When Sn2GeSi (space group R3m) is calculated with PET-OMAD-S (machine-learned potential), the K0 is 53 GPa.

When Ga3Al3N2As4 (space group No. 156) is calculated with GGA-PBEsol, the ΔHf is -0.27 eV atom⁻¹.

When tetragonal rutile SnO2 (biaxially strained by +1% in the (001) plane) is calculated with GW (G₀W₀@PBE), the theoretical direct gap Eg,dir is 1.707 eV. Experimentally, unstrained SnO2 (rutile, P42/mnm) has a band gap of 3.5 eV.

When Fe5Pt3Ni4 (space group No. 6) (biaxially strained by -2.4% in the (001) plane) is calculated with MACE-MPA-0 (machine-learned potential), the volume is 12.4 Å3/atom.

When In4Ga4SSe7 (space group No. 156) (biaxially strained by +1.5% in the (0001) plane) is calculated with r2SCAN+D3(BJ), the CBM effective mass is 0.15 m₀.

When HfSi (space group No. 65) (using the TiSi cell parameters) is calculated with r²SCAN, the average distance from each atom to its closest neighbor is 2.629 Å and the average nearest-neighbor distance at the 12-coordinate Hf site is 2.741 Å.

When ScGaN2 (space group No. 123) is calculated with PET-OMat-S (machine-learned potential), the arithmetic mean of the Voigt and Reuss shear moduli is 132.0 GPa, the Young's modulus E in the Hill approximation is 321.7 GPa, the elastic stiffness coefficient c11 is 404.5 GPa, the elastic stiffness coefficient c12 is 53.19 GPa, the elastic stiffness coefficient c13 is 122.7 GPa and the elastic stiffness coefficient c33 is 310.7 GPa.

When Sr2AlTaO6 (space group No. 123) (biaxially strained by +1.5% in the (001) plane, cell otherwise fixed) is calculated with r²SCAN, the average distance from each atom to its closest neighbor is 2.101 Å, the shortest Ta nearest-neighbour distance is 1.961 Å and the d_max from Ta to its first coordination shell is 1.995 Å.

We ran GGA-PBEsol on ScAlN2 (space group No. 166) (uniaxial strain ε = +1% along [11-20]) and found that its lowest optical phonon frequency at Γ (imaginary shown as negative) is 211.5 1/cm.

We ran GGA-PBE on Ba3Zr2Te7 (space group No. 139) and found that its DOS near EF (about ±0.4 eV) is 0.204 states/eV per atom.

When Pb2RuSnO6 (space group No. 123) is calculated with GGA-PBEsol (remark: doubtful), the spin polarisation near the Fermi level is 5.34 % and the largest local magnetic moment (spin contribution) is 0.860 μB.

When a sheet of Sb4SSe5 is calculated with GGA-PBEsol, the average distance from each atom to its closest neighbor is 2.795 Å, the z_max − z_min of the atomic positions is 6.829 Å, the lattice constant a is 3.968 Å, the lattice constant b is 6.871 Å and the average nearest-neighbor distance at the 6-coordinate Sb site is 2.846 Å.